DFT results

Gd3InN (Pm-3m, cubic) | r2SCAN | mass density: 8.60 g/cc | energy relative to the most stable decomposition products: -76 meV atom⁻¹ | cohesion energy: 4.93 eV atom⁻¹ | electronic density of states at the Fermi level N(E_F): 0.31 per eV per atom